With HSE, we obtain for monoclinic Al₅Ni₃Be₄O₁₆ (C2/m) a ΔEf of -2.46 eV per atom.
Calculations on tetragonal AlGaCuPN₄ (I4̄) with r²SCAN yield a magnetization M of 0.00 μB/atom.
With r2SCAN+U, we obtain for monoclinic CoTlF₅ (C2/c) a ΔEf of -2.13 eV per atom.
Calculations on monoclinic Ir₂SnO₇ (C2/c) with HSE06+D3 yield a ΔEf of -0.83 eV per atom.
Calculations on PrB2O4Cl (P21) with r2SCAN+rVV10 yield a modulus of rigidity of 39 GPa and an E of 100 GPa.
With r2SCAN+rVV10, we obtain for ScAs3S6 (P3) a density of 3.06 g/cc, an energy above the convex hull of competing phases of 51 meV/atom, a cohesive energy Ec of 3.82 eV per atom and a N(EF) of 0.06 per eV per atom.
Calculations on Ag5SbPON (P1) with r2SCAN+rVV10 yield an atomic volume of 17.0 Å³ per atom.
Calculations on triclinic Co₈Mg₄Si₁₆O₃₉ClF₉ (P1) with r2SCAN+U+rVV10 yield a density of 2.91 g/cc and an energy above the convex hull of competing phases of 36 meV/atom.
With r2SCAN+U, we obtain for Cu3O4 (P21) a B0 of 104 GPa.
With r²SCAN, we obtain for orthorhombic Ag₃Mg₃Sc₄ (Amm2) a ΔEf of -0.14 eV per atom.
Calculations on rhombohedral OsAgSr₃O₆ (R3̄c) with r²SCAN yield a magnetization M of 0.00 μB/atom.
Calculations on NaMo2O4 (C2/c) with r2SCAN+U yield a largest local moment of 1.74 μB, a saturation magnetisation μ_0M_s of 0.00 T and an E(lowest non-FM order) − E(FM) of -49 meV per magnetic atom.